V_As + 2H defect close to the interface of Al2O3 on In0.5Ga0.5As(001) with cation termination, 2.0 Å from interface 1 into the In0.5Ga0.5As, whose upper (001) face is cation-terminated and abuts Al2O3 / HSE06 (remark: one site in one model; includes a wider rearrangement of the stack; not checked against measurements) / binding energy (positive if bound) relative to 2 free H atoms (charge +1 before and after): 4.42 eV / binding energy (positive if bound) relative to 2 free H atoms (charge 0 before and after): 4.28 eV / binding energy (positive if bound) relative to 2 free H atoms (charge -1 before and after): 4.30 eV / binding energy (positive if bound) relative to 2 free H atoms (Fermi level at mid-gap of In0.5Ga0.5As): 4.42 eV / binding energy (positive if bound) relative to 2 free H atoms (Fermi level at the CBM of In0.5Ga0.5As): 4.42 eV
O vacancy with 2 H added, near the interface between amorphous SiO2 and the amorphous InGaZnO4 beneath it (model 2), 5.7 Å into the a-SiO2 from interface 2 / r2SCAN (remark: one site in one model; includes a wider rearrangement of the stack; not checked against measurements) / binding energy (positive if bound) relative to 2 free H atoms (charge +2 before and after): 2.90 eV / binding energy (positive if bound) relative to 2 free H atoms (Fermi level at the CBM of amorphous InGaZnO4): 4.73 eV